Calculated properties

WTe2, 2D slab
functional: LDA
ionization potential: 5.0 eV

Suzuki phase Na6MnCl8
functional: HSE06
theoretical widest gap near the Fermi level: 5.227 eV
theoretical gap between filled and empty levels: 5.227 eV
largest spin moment on one atom: 4.487 μB